| compound | system | theory | remark | initial-state Zn 1s binding-energy shift (relative to its element's mean in the defect-free film) [eV] | initial-state Zn 1s binding-energy shift (relative to the same atom without the defect) [eV] |
|---|---|---|---|---|---|
| non-crystalline In-Zn oxide of metal composition In:Zn = 1:3 | Zn atom (bonded to 4 O; 3.34 Å from the defect) at interstitial H (charge -1; as a hydroxyl; nearest metals Zn at 2.5 Å, In at 2.5 Å, Zn at 2.6 Å, In at 2.7 Å and Zn at 2.7 Å) | DFT-r2SCAN | not checked against measurements; a learned potential made the glass; it may ionize in a larger cell; metals trap two of the electrons, and in HSE06 such forms are almost never as stable as charge +1; without the cell's charged background, about 0.2 eV higher per unit of positive charge; with the core hole its sign may differ | 0.31 | 0.04 |
| non-crystalline In-Zn oxide of metal composition In:Zn = 2:1 | Zn atom (bonded to 4 O; 3.09 Å from the defect) at an O vacancy (charge 0; the missing O was bonded to 3 In; nearest metals In at 1.9 Å, In at 2.0 Å, In at 2.5 Å, Zn at 3.0 Å and Zn at 3.1 Å) | DFT-r2SCAN | not checked against measurements; a learned potential made the glass; with the core hole its sign may differ | 0.19 | 0.09 |
| non-crystalline In-Zn oxide of metal composition In:Zn = 1:1 | Zn atom (bonded to 4 O; 3.73 Å from the defect) at an O vacancy (charge 0; the missing O was bonded to 1 In and 2 Zn; nearest metals Zn at 1.4 Å, Zn at 1.7 Å, In at 1.9 Å, Zn at 3.4 Å and Zn at 3.5 Å) | DFT-r2SCAN | not checked against measurements; a learned potential made the glass; with the core hole its sign may differ | -0.01 | -0.08 |
| amorphous mixed oxide of indium, gallium and zinc in the atomic proportions 1:3:2 | Zn atom (bonded to 4 O; 3.26 Å from the defect) at an O vacancy holding one H (charge -1; as H on metal; the missing O was bonded to 2 Ga and 2 Zn; nearest metals Ga at 1.8 Å, Zn at 2.2 Å, Ga at 2.4 Å, Zn at 3.3 Å and Ga at 3.6 Å) | DFT-r2SCAN | not checked against measurements; a learned potential made the glass; metals trap two of the electrons, and in HSE06 such forms are almost never as stable as charge +1; without the cell's charged background, about 0.2 eV higher per unit of positive charge; with the core hole its sign may differ | -0.47 | -0.28 |
| amorphous mixed oxide of indium, gallium and zinc in the atomic proportions 2:1:2 | Zn atom (bonded to 4 O; 3.74 Å from the defect) at an O vacancy with one H 2.2 Å away (charge -1; as H on metal; the missing O was bonded to 3 In and 1 Ga; the metals nearest to the vacant site are Ga at 1.6 Å, In at 2.2 Å, In at 2.5 Å, In at 2.5 Å and Ga at 3.4 Å) | DFT-r2SCAN | not checked against measurements; a learned potential made the glass; it may ionize in a larger cell; metals trap two of the electrons, and in HSE06 such forms are almost never as stable as charge +1; without the cell's charged background, about 0.2 eV higher per unit of positive charge; with the core hole its sign may differ | -0.05 | -0.01 |
| non-crystalline In-Zn oxide of metal composition In:Zn = 1:2 | Zn atom (bonded to 4 O; 3.31 Å from the defect) at an O vacancy (charge 0; the missing O was bonded to 1 In and 3 Zn; nearest metals Zn at 1.7 Å, Zn at 1.8 Å, In at 2.2 Å, Zn at 2.7 Å and In at 3.0 Å) | DFT-r2SCAN | not checked against measurements; a learned potential made the glass; it may ionize in a larger cell; includes a lasting rearrangement of the glass; with the core hole its sign may differ | -0.11 | -0.18 |
| non-crystalline Ga-Zn oxide of metal composition Ga:Zn = 1:2 | Zn atom (bonded to 4 O; 3.44 Å from the defect) at an O vacancy with one H 3.9 Å away (charge -1; as H on metal; the missing O was bonded to 1 Ga and 3 Zn; the metals nearest to the vacant site are Zn at 1.5 Å, Zn at 1.6 Å, Zn at 1.8 Å, Zn at 2.0 Å and Zn at 3.3 Å) | DFT-r2SCAN | not checked against measurements; a learned potential made the glass; metals trap two of the electrons, and in HSE06 such forms are almost never as stable as charge +1; without the cell's charged background, about 0.2 eV higher per unit of positive charge; with the core hole its sign may differ | -0.64 | -0.24 |
| amorphous In-Ga-Zn oxide (In:Ga:Zn = 1:4:1) | Zn atom (bonded to 4 O; 3.24 Å from the defect) at an O vacancy holding one H (charge -1; as H on metal; the missing O was bonded to 1 In and 2 Ga; nearest metals Ga at 1.8 Å, Ga at 2.0 Å, In at 2.5 Å, Zn at 3.3 Å and Ga at 3.4 Å) | DFT-r2SCAN | not checked against measurements; a learned potential made the glass; it may ionize in a larger cell; metals trap two of the electrons, and in HSE06 such forms are almost never as stable as charge +1; without the cell's charged background, about 0.2 eV higher per unit of positive charge; with the core hole its sign may differ | -0.06 | -0.15 |
| non-crystalline Ga-Zn oxide of metal composition Ga:Zn = 1:5 | Zn atom (bonded to 4 O; 3.97 Å from the defect) (the lower in shift of 2 such) at an O vacancy (charge 0; the missing O was bonded to 1 Ga and 3 Zn; nearest metals Zn at 1.4 Å, Zn at 1.8 Å, Zn at 1.9 Å, Ga at 3.0 Å and Zn at 3.4 Å) | DFT-r2SCAN | not checked against measurements; a learned potential made the glass; includes a lasting rearrangement of the glass; with the core hole its sign may differ | -0.28 | 0.25 |
| amorphous InGaZnO4 | Zn atom (bonded to 4 O; 3.39 Å from the defect) at an O vacancy with one H 2.3 Å away (charge +1; as H on metal; the missing O was bonded to 1 In, 1 Ga and 2 Zn; the metals nearest to the vacant site are Ga at 2.0 Å, Zn at 2.2 Å, Zn at 2.4 Å, In at 3.0 Å and Ga at 3.1 Å) | DFT-r2SCAN | not checked against measurements; a learned potential made the glass; without the cell's charged background, about 0.2 eV higher per unit of positive charge; with the core hole its sign may differ | 0.37 | 0.15 |
| non-crystalline Ga-Zn oxide of metal composition Ga:Zn = 1:1 | Zn atom (with a share of the trapped electrons; neighbours O at 1.95, 1.98 and 2.08 Å; nearest metal Ga at 2.37 Å; 4.7 Å from the defect) at an O vacancy holding one H (charge -1; as H on metal; the missing O was bonded to 1 Ga and 2 Zn; nearest metals Zn at 1.5 Å, Zn at 2.1 Å, Ga at 2.7 Å, Ga at 2.9 Å and Ga at 3.4 Å) | DFT-r2SCAN | not checked against measurements; a learned potential made the glass; metals trap two of the electrons; without the cell's charged background, about 0.2 eV higher per unit of positive charge; with the core hole its sign may differ | 0.04 | -0.20 |
| amorphous mixed oxide of indium, gallium and zinc in the atomic proportions 2:1:3 | Zn atom (bonded to 4 O; 2.82 Å from the defect) at interstitial H (charge -1; as a hydroxyl; nearest metals Zn at 2.3 Å, Zn at 2.3 Å, Zn at 2.5 Å, Zn at 2.6 Å and Zn at 2.8 Å) | DFT-r2SCAN | not checked against measurements; a learned potential made the glass; metals trap two of the electrons, and in HSE06 such forms are almost never as stable as charge +1; includes a lasting rearrangement of the glass; without the cell's charged background, about 0.2 eV higher per unit of positive charge; with the core hole its sign may differ | -0.31 | -0.01 |